Calculated properties

Crystal & Space group & Case & Functional & Remark & ²⁷Al isotropic hyperfine coupling constant [MHz] & ²⁷Al dipolar hyperfine coupling b (A∥ = a_iso + 2b) [MHz] \\
\hline
wurtzite AlN & P6_3mc & substitutional boron on the aluminum site paired with substitutional hafnium on the aluminum site, charge 0, spin 1/2, about C1 symmetry, nucleus: Al with 4 N at 1.88 to 1.95 Å, 2.87 Å from the atom with the most spin & DD-PBE0 on HSE06 geometries & the isotropic part lacks core polarization & 4.70 & 5.48 \\
θ-Al2O3 & C2/m & vacancy of Al next to interstitial H, charge -1, spin 1/2, on the Al site with 4 O at a mean 1.77 Å, about Cs symmetry, nucleus: Al with 6 O at 1.85 to 2.04 Å, 1.89 Å from the atom with the most spin, mean of 2 alike & HSE06 & the isotropic part lacks core polarization & -24.5 & 1.22 \\